DFT-PBEsol predicts that cubic Ti3Ni [#223] has a density of states within about 0.4 eV of the Fermi level of 1.301 states/eV per atom.
DFT (LDA) gives MgNbCo2 [Fm-3m] a density of states within about 0.4 eV of the Fermi level of 0.842 states/eV per atom, a spin polarisation near the Fermi level of 11.80 % and a largest spin moment on one atom of 0.302 μB.
HSE06+D3(BJ) gives TaNbS4 [P-3m1] (2 + 2 superlattice) a density of states within about 0.4 eV of the Fermi level of 0.379 states/eV per atom.
DFT-r2SCAN gives rhombohedral AuSn4Sb [#166] a density of states within about 0.4 eV of the Fermi level of 0.428 states/eV per atom.